According to derived from the study of a defect (r2SCAN, against HSE06's band edges), and from the study of self-trapping (r2SCAN, with the carrier's self-interaction removed), interstitial H in RbGa3O5 (Pbcm) has a ΔE for replacing h⁺ with H⁺ of -1.46 eV.